{"formula": "I4/mmm Ba₄As₂O(001)/P4/nmm WO₃(001) interface", "xc": "r2SCAN+rVV10", "work of separation [J/m²]": 1.24, "shortest distance across [Å]": 2.71, "interface dipole [eV]": -2.74}
{"formula": "Fm3̄m Xe(110)/Fm3̄m CaSe(100) interface, lattice match 2", "xc": "r2SCAN+rVV10", "work of separation [J/m²]": 0.146, "shortest distance across [Å]": 3.49, "interface dipole [eV]": -0.246}